[OFR2] CaCu3Sn4O12 [#204]: largest atomic spin magnetic moment = 0.602 μ_B
[r²SCAN+D3(BJ)] TiCu4(100) surface [#62], d_slab = 6.7 Å: surface formation energy = 2.5 J m⁻²
[PET-OMat-S (machine-learned potential)] Al2InAs3 [Cmc21]: bulk elastic modulus = 60 GPa
[PBEsol] Ti2Au(001) surface [#139], d_slab = 11.1 Å: work function = 4.2 eV